DFT results

Crystal & Space group & System & Functional & Remark & Result \\
\hline
CuAu-ordered Ga$_{2}$AsSb & P$\bar{4}$m2 & constrained to the Al$_{2}$AsSb lattice & LDA & doubtful & G$_{VRH}$ 35.67 GPa; Hill-averaged Young's modulus 89.25 GPa; second-order elastic constant C$_{11}$ 111.4 GPa; second-order elastic constant C$_{12}$ 26.40 GPa; second-order elastic constant C$_{13}$ 41.58 GPa; second-order elastic constant C$_{33}$ 96.33 GPa \\
Ge2SbGaTe5 & P3m1 & +1.5% biaxial strain in the (0001) plane, other dimensions held & rev-vdW-DF2 & - & mean nearest-neighbour distance 2.949 Å; smallest first-neighbour distance of antimony 3.019 Å; longest Sb bond length in the first coordination shell 3.205 Å \\
Hf3AlC & Pm-3m & - & SevenNet-0 (machine-learned potential) & - & G$_{VRH}$ 45.23 GPa; Hill-averaged Young's modulus 121.6 GPa; second-order elastic constant C$_{11}$ 239.5 GPa; second-order elastic constant C$_{12}$ 75.35 GPa; second-order elastic constant C$_{44}$ 29.66 GPa; Poisson's ratio (Voigt–Reuss–Hill average) 0.344 \\
PbHfNP & - & 2D slab & PBE & - & unit-cell edge length a 3.535 Å; mean nearest-neighbour distance 2.406 Å; z$_{max}$ − z$_{min}$ of the atomic positions 4.274 Å; smallest first-neighbour distance of phosphorus 2.703 Å; longest P bond length in the first coordination shell 2.838 Å \\
HfZrNb$_{2}$N$_{4}$ & Pmmm & (100) biaxial strain, ε$_{∥}$ = +2.25%, ε$_{⊥}$ = 0 & PBE & - & mean nearest-neighbour distance 2.263 Å; smallest first-neighbour distance of zirconium 2.298 Å; longest Zr bond length in the first coordination shell 2.303 Å \\
Ni$_{3}$Fe & R$\bar{3}$m & uniaxial ε_[0001] = -3.6%, ε$_{⊥}$ = 0 & PET-OMat-S (machine-learned potential) & - & energy relative to the unstrained structure 14.56 meV atom⁻¹; uniaxial stress σ (positive in tension) -9.765 GPa \\
Sr$_{2}$TiNbO$_{6}$ & P4/mmm & - & rSCAN & - & formation energy per atom -3.3 eV per atom \\
PtPdTe$_{2}$S$_{2}$ & Pm & (001) in-plane biaxial strain of +1.6% & r²SCAN+D3(BJ) & - & unit-cell edge length a 4.930 Å; unit cell dimension b 3.876 Å; lattice constant c 6.560 Å; ρ$_{calc}$ 8.225 g/cm^3; mean nearest-neighbour distance 2.528 Å; smallest first-neighbour distance of sulfur 2.454 Å \\
Hf$_{2}$S$_{3}$O & P2$_{1}$ & (001) biaxial strain, ε$_{∥}$ = +2.4%, ε$_{⊥}$ = 0 & PET-MAD-S 1.6 (machine-learned potential) & - & energy relative to the unstrained structure 15.15 meV atom⁻¹; average in-plane normal stress (+ tensile, − compressive) 5.127 GPa \\
Ga$_{3}$BAs$_{4}$ & P$\bar{4}$3m & - & PBE & - & incompressibility 74 GPa \\
AuBiCl4 & C2/m & - & PET-OMat-S+D3(BJ) (machine-learned potential) & - & formation energy per atom -0.8 eV per atom \\
NbTi$_{2}$W$_{3}$N$_{6}$ & P3m1 & at 10 GPa & PBEsol & - & volume 10 Å³ per atom \\